* WCo3Al2 in P4/mmm: EAM (force field) (remark: doubtful: it relaxed to a cell whose proportions differ from the given one's by over 8%) lowest q = 0 optical phonon frequency ν_opt (minus sign if imaginary) 86.11 1/cm
* Ca4SnGeTe6 in C2/m: r2SCAN hole eff. mass (directional harmonic avg.) 0.307 m0, VRH shear modulus G 26.49 GPa, Young's modulus (Voigt–Reuss–Hill average) 65.67 GPa, νH 0.239, speed of sound (longitudinal, polycrystalline) 3.986 km s⁻¹, aggregate shear-wave velocity VS 2.333 km s⁻¹
* InBSb2 in P3m1, (11-20) face, 4.0-Å-thick slab: PBEsol surface energy 0.27 J/m²
* V2WCr3 in Cmmm, (100) face, 8.3-Å-thick slab: rMS-RPBEl vacuum work function 4.62 eV
* RhPd4Ni4 in I4/mmm: PBEsol bulk modulus 214 GPa
* Sb2SSeTe, neutral Se-on-S antisite defect (SeS) (site 2 of 2) in a sheet, 20 atoms per supercell: PBEsol vertical height h between the lowest and highest atoms 7.008 Å, average outward breathing displacement of the defect's nearest neighbours 0.057 Å, maximum host-atom displacement Δr_max 0.101 Å
* Ta5Mo4 in I4/mmm, (100) face, 19.3-Å-thick slab: PBEsol density of states N(E) averaged over approximately EF ± 0.2 eV 0.794 states/eV per atom
* Sr3Sn2O7 in Cmcm, Mn substituting for Sn (MnSn), on 1 of 8 sublattice sites: HSE06 cell length a 20.42 Å, unit-cell parameter b 5.740 Å, c 5.678 Å, mean distance between the dopant and its 6 nearest neighbours 1.930 Å, relative change in volume per atom -1.893 %
* Pb4SSe2Te in P4/mmm: SevenNet-0 (machine-learned potential) bulk modulus 41 GPa
* MoSi2-type Ti2Pd in I4/mmm, Nb substituting for Ti (NbTi), on 1 of 18 sublattice sites: r2SCAN energy of substitution 0.57 eV
* Ti4Al in Imma, (100) face, 8.8-Å-thick slab: HSE06 theoretical Eg 0.00 eV
* In2VO5 in Cmcm: r2SCAN highest spin moment of any atom 0.845 Bohr magnetons
* Y3ZnGa2 in P4/mmm: PBEsol lowest q = 0 optical phonon frequency ν_opt (minus sign if imaginary) 84.74 1/cm
* USiS in P4/nmm: r²SCAN+SOC theoretical Eg 0.00 eV
* Ti4AgIn3 in Fmmm, Zn substituting for In (ZnIn) (next to 4 Ag and 8 Ti), on 1 of 12 sublattice sites: r²SCAN+SOC density of states N(E) averaged over approximately EF ± 0.4 eV 0.964 states/eV per atom
* HfTa4Si3 in I4/mcm, (100) face, 10.0-Å-thick slab: HSE12s (remark: doubtful: it includes the strain energy of another functional's geometry) surface energy 2.71 J/m²
* FeCu8 in I4/mmm, (110) face, 10.7-Å-thick slab: EV93 (remark: not the ground state) magnetic moment per atom 0.32 Bohr magnetons per atom
* NbNiCuAl in I-4m2: MACE-MPA-0 (machine-learned potential) bulk modulus 175 GPa
* TiIr2In in P4/mmm: mBEEF density of states N(E) averaged over approximately EF ± 0.2 eV 0.354 states/eV per atom, mean carrier speed at the Fermi energy 6.490 10⁵ m/s
* Rh9BiP5 in P1, near pair: HSE06 density of states N(E) averaged over approximately EF ± 0.4 eV 0.289 states/eV per atom
* In2Ga2PAs3 in P-4m2, neutral In vacancy (VIn), 32 atoms per supercell, pure elements as reference: MACE-MPA-0 (machine-learned potential) ΔEf 2.40 eV
* LiTiFePt in F-43m: r2SCAN (remark: doubtful) density of states N(E) averaged over approximately EF ± 0.4 eV 0.886 states/eV per atom, DOS spin polarization near EF -57.83 %, highest spin moment of any atom 2.286 Bohr magnetons
* Co5PdNi6 in Cmmm: PBEsol density of states N(E) averaged over approximately EF ± 0.4 eV 1.150 states/eV per atom, DOS spin polarization near EF -68.17 %, VRH shear modulus G 111.4 GPa, Young's modulus (Voigt–Reuss–Hill average) 287.7 GPa, highest spin moment of any atom 1.813 Bohr magnetons, νH 0.291
* Hf2Nb2Ti3C7 in R-3m: N12 density of states N(E) averaged over approximately EF ± 0.4 eV 0.231 states/eV per atom
* W2IrRh3Al2 in I4mm: PBEsol ΔEf -0.62 eV/atom
* NbMn4In in F-43m, Ge substituting for In (GeIn), on 1 of 4 sublattice sites: PET-OMat-S (machine-learned potential) energy of substitution -0.16 eV
* TaCuGe2 in P4/nmm, neutral Ge vacancy (VGe) (next to 4 Cu and 4 Ta), 32 atoms per supercell, pure elements as reference: rev-vdW-DF2 (remark: doubtful: it includes the strain energy of another functional's geometry) ΔEf 1.46 eV
* RbUAuSe3 in Cmcm, (110) face, 4.0-Å-thick slab: PBEsol magnetic moment per atom 0.33 Bohr magnetons per atom
* Ni2SiO4 spinel, Cu substituting for Si (CuSi), on 1 of 4 sublattice sites: EV93 net μ_spin per cell 13 Bohr magnetons, highest spin moment of any atom 1.509 Bohr magnetons
* Hg3ZnSeTe3 in R3m, Sb substituting for Te (SbTe) (next to 4 Hg), on 1 of 12 sublattice sites: r2SCAN cell length a 4.478 Å, c 44.41 Å, mean distance between the dopant and its 4 nearest neighbours 2.714 Å, relative change in volume per atom -0.511 %
* CoNi3Cu2Al6 in Amm2, neutral Cu-on-Ni antisite defect (CuNi) (site 1 of 3), 24 atoms per supercell: PBEsol density of states N(E) averaged over approximately EF ± 0.4 eV 0.367 states/eV per atom, DOS spin polarization near EF -0.88 %
* Cs2AsF5 in I4mm, (100) face, 16.5-Å-thick slab: SevenNet-0+D3(BJ) (machine-learned potential) surface energy 0.27 J/m²